Task: estimate the r2SCAN meta-GGA result for a neutral vacant yttrium site (Va$_{\mathrm{Y}}$) in CoRuY$_2$Si$_2$ in #115 (24-atom supercell).
Answer: electronic DOS in a window of about ±0.4 eV centered on the Fermi energy 0.546 states/eV per atom

Q: What does WC give for bismuth substituting for tungsten (Bi$_{\mathrm{W}}$) in monoclinic tungsten diphosphide (1 of 12 replaced)?
A: The electronic DOS in a window of about ±0.4 eV centered on the Fermi energy is 0.359 states/eV per atom.

Q: What does DFT (PBEsol) give for zirconium substituting for titanium (Zr$_{\mathrm{Ti}}$) (13-fold site) in In$_2$Ti$_4$C in #141 (1 of 16 replaced)?
A: The ΔE$_{sub}$ is -0.12 eV.

Task: estimate the DFT (PBEsol) result for the IrRuTaMg(110) surface in #216 (15.4 Å thick film).
Answer: WF 4.51 eV

Task: estimate the DFT-LDA result for Se substituting for C in AgNCO in P21/m (1 in 8) (remark: doubtful: it includes the strain energy of another functional's geometry).
Answer: ΔE$_{sub}$ 2.59 eV

Q: What does r2SCAN meta-GGA give for a neutral Ge-on-C antisite (next to 1 C) in GeSi8C3 in Pmm2 (24-atom cell)?
A: The greatest distance moved by any host atom is 0.423 Å.

Task: estimate the HSE06 hybrid DFT result for Fe$_9$AlSi$_6$ in #12 (large pair separation).
Answer: electronic DOS in a window of about ±0.4 eV centered on the Fermi energy 0.228 states/eV per atom, spin polarization near E$_F$ -23.76 % and largest on-site spin moment 2.611 Bohr magnetons

Q: What does HSE06 hybrid DFT give for a neutral Ga-on-Mo antisite in MoGaO4 in I41md (36-atom cell) (remark: doubtful)?
A: The calculated widest gap in the density of states around E$_F$ is 1.427 eV.

Q: What does MACE-MPA-0 (machine-learned potential) give for a neutral palladium interstitial (Pd$_{\mathrm{i}}$) in Sn$_6$AuPd$_8$ in #148 (30-atom supercell, elemental reference states)?
A: The E$_f$ is -0.79 eV.

Task: estimate the r2SCAN meta-GGA result for Ru$_7$TiTa$_4$ in #156 (remark: doubtful: the cell and its end members may not have kept one structure).
Answer: formation energy referenced to the P$\bar{3}$m1 phases of Ti$_5$Ru$_7$ and Ta$_5$Ru$_7$ 9.201 meV/atom

Task: estimate the DFT (PBEsol) result for the RhIr$_3$(111) surface in #221 (13.2 Å thick film).
Answer: WF 5.54 eV

Q: What does rev-vdW-DF2 give for tantalum substituting for tungsten (Ta$_{\mathrm{W}}$) (site 2 of 2) in W$_2$Nb$_2$S$_7$Te in #156 (1 of 6 replaced)?
A: The electronic DOS in a window of about ±0.4 eV centered on the Fermi energy is 0.501 states/eV per atom.

Q: What does DFT (PBEsol) give for neutral copper on the aluminum site (Cu$_{\mathrm{Al}}$) in Al$_2$CuPd in #123 (32-atom supercell)?
A: The electronic DOS in a window of about ±0.4 eV centered on the Fermi energy is 0.228 states/eV per atom.

Task: estimate the r2SCAN meta-GGA result for the (100) surface of Pd3Sn in I4/mmm (6.1 Å film).
Answer: mean distance to the closest neighbouring atom 2.734 Å, slab thickness between the outermost nuclei 4.098 Å and shortest interatomic contact 2.700 Å

Q: What does DFT (PBEsol) give for the FeBaSi$_3$(100) surface in #107 (8.5 Å thick film)?
A: The calculated electronic band gap is 0.00 eV.

Q: What does DFT (PBEsol) give for gold substituting for silver (Au$_{\mathrm{Ag}}$) (site 3 of 3) in AgCo in #164 (16.7% Au-doped)?
A: The electronic DOS in a window of about ±0.4 eV centered on the Fermi energy is 0.837 states/eV per atom, the spin polarization near E$_F$ is -58.75 %, the total spin moment per cell is 9.578 Bohr magnetons and the largest on-site spin moment is 1.709 Bohr magnetons.